formula; symmetry; case; method; result
Sc2InAl3N6; Amm2, no. 38; biaxial ε∥ = +2%, (001) plane; PBE; "energy relative to the unstrained cell 7.519 meV/atom; mean in-plane stress, positive in tension 5.903 GPa"
HfTa; P-3m1, no. 164; -; PBEsol; formation energy 0.2 eV/atom